Calculated properties

formula & space group & system & functional & remark & ²⁹Si A-tensor principal component of least magnitude [MHz] & ²⁹Si hyperfine parameter A$_{2}$ (principal values ordered by magnitude) [MHz] & largest-magnitude principal component of A(²⁹Si) [MHz] \\
\hline
Si-I & - & B interstitial ($\mathrm{B_{i}}$), charge 0, spin 1/2, about Cs symmetry, nucleus: Si with 1 B at 1.98 Å and 3 Si at 2.36 to 2.52 Å, part of the defect, 1.98 Å from the atom with the most spin & HSE06 & this charge is never the stable one; the isotropic part lacks core polarization & -16.2 & -18.8 & -53.0 \\
4H-CSi & - & Mg substitutional on Si (MgSi), 4H polytype, charge +1, spin 3/2, on the quasi-cubic site of Si, about C3v symmetry, nucleus: Si with 4 C at 1.88 to 1.89 Å, 2.93 Å from the atom with the most spin & HSE06 & the isotropic part lacks core polarization & -2.68 & -2.68 & -3.27 \\
beta-Si3N4 & P63/m & B on Si's site next to interstitial H, charge -1, spin 1/2, about C1 symmetry, nucleus: Si with 4 N at 1.73 to 1.74 Å, 2.79 Å from the atom with the most spin & HSE06 & this charge is never the stable one; the isotropic part lacks core polarization & -1.46 & -1.59 & -2.98 \\